DFT results

Σ43 (761)[-111] symmetric tilt grain boundary in bcc Mo / DFT-r2SCAN / shortest Mo-Mo distance: 2.44 Å